r²SCAN run on PdTiGe (space group Pnma) finished: bulk modulus = 165 GPa
GGA-PBE run on BaP2N4 (space group P-31m) finished: bulk modulus = 111 GPa
GGA-PBE run on AlB2-type titanium diboride (space group P6/mmm) finished: bulk modulus = 253 GPa [experimental value: bulk modulus 251 GPa (298 K, adiabatic)]
r²SCAN run on Mg2BN2H (space group Imm2) finished: bulk modulus = 68 GPa